Calculations on Ru₂P in Pnma (r2SCAN-optimized geometry with lattice parameters b < a < c) with r2SCAN + spin-orbit coupling yield an areal ballistic conductance for transport normal to the (001) plane of 0.319 ×10¹⁵ S/m², an areal ballistic conductance for transport normal to the (100) plane of 0.361 ×10¹⁵ S/m², an areal ballistic conductance for transport normal to the (010) plane of 0.319 ×10¹⁵ S/m², an areal ballistic conductance for transport normal to the (110) plane of 0.331 ×10¹⁵ S/m², an areal ballistic conductance for transport normal to the (101) plane of 0.338 ×10¹⁵ S/m² and an areal ballistic conductance for transport normal to the (011) plane of 0.311 ×10¹⁵ S/m².

Calculations on Y₃Cu₄Ge₄ in Immm (structure optimized with r2SCAN, axes chosen so that c > b > a) with hybrid DFT (HSE06) yield an areal ballistic conductance for transport normal to the (001) plane of 0.186 ×10¹⁵ S/m², an areal ballistic conductance for transport normal to the (100) plane of 0.291 ×10¹⁵ S/m², an areal ballistic conductance for transport normal to the (010) plane of 0.215 ×10¹⁵ S/m², an areal ballistic conductance for transport normal to the (110) plane of 0.288 ×10¹⁵ S/m², an areal ballistic conductance for transport normal to the (101) plane of 0.289 ×10¹⁵ S/m² and an areal ballistic conductance for transport normal to the (011) plane of 0.221 ×10¹⁵ S/m².

Calculations on delta-Ni₂Al₃ in P3̄m1 with DFT (PBEsol) (remark: not checked against measurements) yield an areal ballistic conductance for transport normal to the (0001) plane of 0.453 ×10¹⁵ S/m², an areal ballistic conductance for transport normal to the (101̄0) plane of 0.597 ×10¹⁵ S/m², an areal ballistic conductance for transport normal to the (112̄0) plane of 0.590 ×10¹⁵ S/m², an areal ballistic conductance for transport normal to the (101̄1) plane of 0.568 ×10¹⁵ S/m² and a direction-averaged specific Sharvin conductance of 0.557 ×10¹⁵ S/m².

With TASK, we obtain for SrAg2Ge2 in I4/mmm (remark: not checked against measurements) an areal ballistic conductance for transport normal to the (001) plane of 0.547 ×10¹⁵ S/m², an areal ballistic conductance for transport normal to the (100) plane of 0.425 ×10¹⁵ S/m², an areal ballistic conductance for transport normal to the (110) plane of 0.428 ×10¹⁵ S/m², an areal ballistic conductance for transport normal to the (101) plane of 0.446 ×10¹⁵ S/m², an areal ballistic conductance for transport normal to the (111) plane of 0.435 ×10¹⁵ S/m² and a direction-averaged specific Sharvin conductance of 0.470 ×10¹⁵ S/m².

Calculations on SrNi₂Ge in P6₃/mmc (r2SCAN-optimized geometry) with LAK yield an areal ballistic conductance for transport normal to the (0001) plane of 0.191 ×10¹⁵ S/m², an areal ballistic conductance for transport normal to the (101̄0) plane of 0.864 ×10¹⁵ S/m², an areal ballistic conductance for transport normal to the (112̄0) plane of 0.856 ×10¹⁵ S/m² and an areal ballistic conductance for transport normal to the (101̄1) plane of 0.820 ×10¹⁵ S/m².

With hybrid DFT (HSE06), we obtain for Nb₂C in P3̄m1 (r2SCAN-optimized geometry) (remark: the lattice has imaginary phonons at 295 K in one or more functionals) an areal ballistic conductance for transport normal to the (0001) plane of 0.334 ×10¹⁵ S/m², an areal ballistic conductance for transport normal to the (101̄0) plane of 0.303 ×10¹⁵ S/m², an areal ballistic conductance for transport normal to the (112̄0) plane of 0.300 ×10¹⁵ S/m² and an areal ballistic conductance for transport normal to the (101̄1) plane of 0.317 ×10¹⁵ S/m².

With LAK, we obtain for Y₃ReB₇ in Cmcm (r2SCAN-relaxed structure, a < c < b) an areal ballistic conductance for transport normal to the (111) plane of 0.247 ×10¹⁵ S/m².

With RPBE, we obtain for filled Re3B-type V₃PN (remark: not checked against measurements) an areal ballistic conductance for transport normal to the (001) plane of 0.773 ×10¹⁵ S/m², an areal ballistic conductance for transport normal to the (100) plane of 0.769 ×10¹⁵ S/m², an areal ballistic conductance for transport normal to the (010) plane of 0.517 ×10¹⁵ S/m², an areal ballistic conductance for transport normal to the (110) plane of 0.748 ×10¹⁵ S/m², an areal ballistic conductance for transport normal to the (101) plane of 0.792 ×10¹⁵ S/m² and an areal ballistic conductance for transport normal to the (011) plane of 0.703 ×10¹⁵ S/m².

With DFT (PBEsol), we obtain for Hf₃Cu₄Si₄ in Immm (structure optimized with r2SCAN, axes chosen so that c > b > a) an areal ballistic conductance for transport normal to the (001) plane of 0.405 ×10¹⁵ S/m², an areal ballistic conductance for transport normal to the (100) plane of 0.372 ×10¹⁵ S/m², an areal ballistic conductance for transport normal to the (010) plane of 0.515 ×10¹⁵ S/m², an areal ballistic conductance for transport normal to the (110) plane of 0.413 ×10¹⁵ S/m², an areal ballistic conductance for transport normal to the (101) plane of 0.370 ×10¹⁵ S/m² and an areal ballistic conductance for transport normal to the (011) plane of 0.492 ×10¹⁵ S/m².

Calculations on γ-ZrH (r2SCAN-optimized geometry) with hybrid DFT (HSE06) yield an areal ballistic conductance for transport normal to the (001) plane of 0.640 ×10¹⁵ S/m², an areal ballistic conductance for transport normal to the (100) plane of 0.303 ×10¹⁵ S/m², an areal ballistic conductance for transport normal to the (110) plane of 0.302 ×10¹⁵ S/m², an areal ballistic conductance for transport normal to the (101) plane of 0.455 ×10¹⁵ S/m² and an areal ballistic conductance for transport normal to the (111) plane of 0.403 ×10¹⁵ S/m².

With DFT (r2SCAN), we obtain for La₃Pd₄Si₄ in Immm (structure optimized with r2SCAN, axes chosen so that c > b > a) an areal ballistic conductance for transport normal to the (111) plane of 0.488 ×10¹⁵ S/m².

Calculations on Na₂HgPb in Cmcm (r2SCAN-relaxed structure, c < b < a) with DFT (r2SCAN) yield an areal ballistic conductance for transport normal to the (111) plane of 0.141 ×10¹⁵ S/m².

Calculations on TlMo₆S₈ in R3̄ (r2SCAN-optimized geometry) with r2SCAN + spin-orbit coupling yield an areal ballistic conductance for transport normal to the (0001) plane of 0.171 ×10¹⁵ S/m², an areal ballistic conductance for transport normal to the (101̄0) plane of 0.179 ×10¹⁵ S/m², an areal ballistic conductance for transport normal to the (112̄0) plane of 0.176 ×10¹⁵ S/m² and an areal ballistic conductance for transport normal to the (101̄1) plane of 0.181 ×10¹⁵ S/m².

With LAK, we obtain for Ba in Cmcm (r2SCAN-relaxed structure, a < c < b) (remark: the structure isn't fully relaxed; the lattice has imaginary phonons at 295 K in one or more functionals) an areal ballistic conductance for transport normal to the (001) plane of 0.228 ×10¹⁵ S/m², an areal ballistic conductance for transport normal to the (100) plane of 0.207 ×10¹⁵ S/m², an areal ballistic conductance for transport normal to the (010) plane of 0.209 ×10¹⁵ S/m², an areal ballistic conductance for transport normal to the (110) plane of 0.210 ×10¹⁵ S/m², an areal ballistic conductance for transport normal to the (101) plane of 0.226 ×10¹⁵ S/m² and an areal ballistic conductance for transport normal to the (011) plane of 0.233 ×10¹⁵ S/m².

Calculations on C15 Laves phase BaPt₂ (r2SCAN-optimized geometry) with DFT (r2SCAN) yield an areal ballistic conductance for transport normal to the (001) plane of 0.368 ×10¹⁵ S/m², an areal ballistic conductance for transport normal to the (110) plane of 0.369 ×10¹⁵ S/m² and an areal ballistic conductance for transport normal to the (111) plane of 0.364 ×10¹⁵ S/m².

With DFT (PBEsol), we obtain for LuPd₂Si in Pnma (r2SCAN-relaxed structure, c < b < a) an areal ballistic conductance for transport normal to the (001) plane of 0.205 ×10¹⁵ S/m², an areal ballistic conductance for transport normal to the (100) plane of 0.230 ×10¹⁵ S/m², an areal ballistic conductance for transport normal to the (010) plane of 0.355 ×10¹⁵ S/m², an areal ballistic conductance for transport normal to the (110) plane of 0.291 ×10¹⁵ S/m², an areal ballistic conductance for transport normal to the (101) plane of 0.221 ×10¹⁵ S/m² and an areal ballistic conductance for transport normal to the (011) plane of 0.262 ×10¹⁵ S/m².